{"compound": "monoclinic P21/c HfO2 with 9.38% cation-site Ca doping and 4.69% of O sites vacant for charge compensation", "system": "zero external stress, random alloy modelled by one Hf29Ca3O61 SQS", "method": "r2SCAN+rVV10", "mean static permittivity (at fixed strain)": 16.5, "lowest principal static permittivity (at fixed strain)": 14.6, "middle principal static permittivity (at fixed strain)": 17.0, "highest principal static permittivity (at fixed strain)": 17.9}
{"compound": "gas-phase dissociative electron attachment e⁻ + SnH2(OMe)2 → SnH(OMe)2⁻ + H", "method": "r2SCAN-D4//ωB97X-D3(BJ)", "remark": "not checked against measurements", "thermochemical threshold energy at 0 K [eV]": 0.45}